Simulation summary

YF3(010) plus one YF3 unit, reaction Y* + 3 F* + Hhfac(g) → YF2(hfac)(g) + HF(g) at the added Y atom (originally bonded to 6 F), 1.66 nm^2 surface supercell by r²SCAN+rVV10 (remark: this method missed its lab check on which materials etch) → overall reaction energy per atom removed 2.68 eV
bare Ir(111), band of the Ir-O stretch of O bonded to Ir and Ru (2 modes per cell) at the reacting site after the step RuO4 → RuO3* + O*, 1.0 nm² cell by rev-vdW-DF2 (remark: not checked against measurements; the product may have lower forms) → infrared intensity (per cell, field normal to the surface) 2.8 km/mol
Ba-doped antipolar orthorhombic Pbca Hf0.5Zr0.5O2 with 3.12% Ba on the cation sites and 1.56% charge-compensating O vacancies on the O sites, on a (111) polar-phase template at -3% epitaxial strain, in its own energetically favored orientation, one Zr16Hf15BaO63 quasirandom configuration by HSE06 on r²SCAN+rVV10 geometries (remark: not checked against measurements) → computed band gap (counting any defect levels) 5.51 eV
wurtzite ZnO (space group P63mc), Ir_Zn, most stable geometry for each charge state by DD-r²SCAN (remark: not checked against measurements) → lowest principal value of the elastic dipole (positive if it expands the crystal) (charge +1, Fermi level at the valence band top) 3.9 eV, middle principal value of the elastic dipole (positive if it expands the crystal) (charge +1, Fermi level at the valence band top) 9.0 eV, highest principal value of the elastic dipole (positive if it expands the crystal) (charge +1, Fermi level at the valence band top) 13.4 eV
the reaction SiH4* → SiH3* + H* on Si-terminated tetragonal WSi2(112) precovered with 14.5 Si per nm², 1.24 nm² cell by RPBE//rev-vdW-DF2 (remark: the surface itself rearranges; the layer rearranges into a lower form than its reference; an adsorbed state may be short-lived; the search may have missed a lower arrangement of the layer) → activation barrier from the adsorbed reactant 0.54 eV
reaction Al(CH3CH(CH2)CH3)3* → Al(CH3CH(CH2)CH3)2* + CH3CH(CH2)CH3* on Al/Sc-terminated Al3Sc(111) precovered with 2.0 acac per nm², 2.03 nm² cell, acac: acetylacetonate by RPBE//rev-vdW-DF2 (remark: the layer rearranges into a higher form than its reference, and a lower one may exist; the reactant is unbound in this method, so this means little; the top lies below the separated reactants or products) → activation barrier from the adsorbed reactant -0.25 eV
wurtzite ZnS doped with 25% Ca on the cation sites, no applied stress, one quasirandom Zn36Ca12S48 supercell, lowest-energy route found for polarity inversion of 48 f.u., path unconstrained by r2SCAN meta-GGA (remark: not checked against measurements) → switching barrier 56.5 meV per formula unit
Ga-Zn-O in the amorphous phase (Ga:Zn at. ratio 2:1), Zn atom (bonded to 4 O; 3.82 Å from the defect) at an O vacancy (charge 0; the missing O was bonded to 3 Ga; nearest metals Ga at 1.4 Å, Ga at 1.6 Å, Ga at 2.0 Å, Zn at 3.4 Å and Ga at 3.5 Å) by r2SCAN meta-GGA (remark: such values missed their lab check; a learned potential made the glass) → quadrupole coupling C_Q of ⁶⁷Zn -32.2 MHz, field-gradient asymmetry η 0.47
gaseous Zn(OH)(hfac), name: (hexafluoroacetylacetonato)(hydroxo)zinc by binary-encounter-Bethe (BEB) theory on Hartree-Fock orbitals with an ωB97M-V threshold (remark: this method missed its lab check) → peak total electron-impact ionization cross section 18.5 Å²
diamond-cubic Ge (space group Fd-3m), Ga on Ge's site next to In on Ge's site, net spin 0 μB at charge 0 and 1 μB at charge -1 by DD-r²SCAN (remark: the pair isn't bound at some charges) → transition level above valence band (0/-1) 0.09 eV, transition level below conduction band (0/-1) 0.62 eV
In-Ga-O in the amorphous phase (In:Ga at. ratio 2:1), O atom (of a hydroxyl; neighbours In at 2.18 Å (which has 6 O), Ga at 2.24 Å (6 O), In at 2.25 Å (6 O); H at 0.979 Å; 0.98 Å from the defect) at interstitial H (charge +1; as a hydroxyl; nearest metals Ga at 2.6 Å, In at 2.7 Å, In at 2.8 Å, In at 2.8 Å and Ga at 3.1 Å) by r2SCAN meta-GGA (remark: not checked against measurements; a learned potential made the glass; without the cell's charged background, about 0.2 eV higher per unit of positive charge; with the core hole its sign may differ) → initial-state O 1s binding-energy shift (relative to its element's mean in the defect-free film) 1.06 eV, initial-state O 1s binding-energy shift (relative to the same atom without the defect) 1.60 eV
In-Ga-O in the amorphous phase (In:Ga at. ratio 1:1), In atom (with a share of the trapped electrons; neighbours O at 2.12 and 2.22 Å; nearest metal Ga at 3.09 Å; 2.48 Å from the defect) at an O vacancy holding one H (charge -1; as H on metal; the missing O was bonded to 2 In and 1 Ga; nearest metals Ga at 1.9 Å, In at 2.3 Å, In at 2.5 Å, In at 3.6 Å and Ga at 3.7 Å) by r2SCAN meta-GGA (remark: such values missed their lab check, which had only other elements; a learned potential made the glass; it may ionize in a larger cell; metals trap two of the electrons, and in HSE06 such forms are almost never as stable as charge +1; the sign means little, as η is near 1) → quadrupole coupling C_Q of ¹¹⁵In 365 MHz, field-gradient asymmetry η 0.85
bare Cu2O(111) surface, surface Cu atom (bonded to O; 2.8 Å below the adsorbate-free surface's top heavy atom; one of 4 alike) beside reacted AlMe2Cl (split into CH3AlCl (on Cu and O) and CH3O (with O from the slab, with no bond to the surface)), 0.81 nm⁻² coverage by PBEsol ΔSCF on r²SCAN+rVV10 geometries (remark: its lab check passed, but had no case like this; another termination may be more stable; the surface is metastable, as it has a lower form; its calibration, in a metal, may not carry over; other products may be lower; less sure for a transition metal in a compound) → core-level Cu 2p3/2 binding energy (from the vacuum level of the adsorbate-free surface, calibrated to one measured line) 937.54 eV
SiH3Cl adsorbate on Si-terminated Mo3Si(110) bearing 17.7 F atoms nm⁻², cell cross-section 1.35 nm^2 by rev-vdW-DF2 (remark: the surface itself rearranges) → Si-H bond length within the adsorbate 1.49 Å, Si-Cl bond length within the adsorbate 2.07 Å
Si(110) surface capped with one H per outermost atom and then modified by adding HF at an areal density of 2.4 nm⁻², recoil ejection of SiF3 from the surface, COM kick to SiF3 along the outward normal, E_recoil = 5.433 eV, 1 Si-Si bond to slab, group's Si at depth 0.95 Å from topmost atom, A_cell = 1.25 nm², T = 0 K, one run by r²SCAN molecular dynamics → force pulling the SiF3 back (at 14.8 fs) 2.03 eV/Å, force pulling the SiF3 back (at 31.3 fs) 2.29 eV/Å, force pulling the SiF3 back (at 50.8 fs) 1.95 eV/Å, force pulling the SiF3 back (at 73.3 fs) 1.81 eV/Å, force pulling the SiF3 back (at 101.8 fs) 0.89 eV/Å
Ti-substituted Pbca HfO2 (antipolar orthorhombic), Ti/(all cations) = 12.5%, on a (001) polar-phase template at -2% epitaxial strain, in its own energetically favored orientation, one Hf28Ti4O64 quasirandom configuration by r²SCAN+rVV10 → effective coordination number of Ti 6.4, mean bond length of Ti 2.041 Å, effective coordination number of Hf 6.8, mean bond length of Hf 2.130 Å, effective coordination number of O 3.4, mean bond length of O 2.114 Å